DFT results

According to rev-vdW-DF2, cyclopentadienyl tris(dimethylamino)hafnium on the clean Ta(110) surface (undissociated, 0.81 molecules/nm²) (remark: partly dissociated, with a bond stretched by over 18%) has a shortest adsorbate–surface Hf–Ta distance of 3.06 Å.